DFT results

(001) silicon with a Si₄O₅N₂ overlayer, Si dangling bond (backed by three Si, a model of the Pb1 centre) with added CH3 near the interface, distance from interface 2 into the Si: 1.1 Å | DFT (r2SCAN) (remark: one site in one model; the site was built around H, so may be tight; a lower structure may be missing; its depth differs with its charge; not checked against measurements) | passivation reaction energy (negative if exothermic) exchanging atoms with graphite and H2 molecules (Fermi level at mid-gap of Si) -0.52 eV | energy of passivation by CH₄ with elimination of 1/2 H₂ (E_F midway between the Si VBM and CBM, negative if exothermic) 0.72 eV
Si dangling bond (backed by two Si and one O) with added CH3 near the interface of SiO2 on Si0.75Ge0.25(001) strained to Si, 0.8 Å deep in Si₀.₇₅Ge₀.₂₅, measured from interface 2 | HISS (remark: one site in one model; the site was built around H, so may be tight; a lower structure may be missing; its depth differs with its charge; not checked against measurements) | passivation reaction energy (negative if exothermic) exchanging atoms with graphite and H2 molecules (Fermi level at mid-gap of Si0.75Ge0.25) -0.78 eV | passivation energy using CH₄, liberating 1/2 H₂, negative when exothermic, with E_F at gap centre of Si₀.₇₅Ge₀.₂₅ 0.67 eV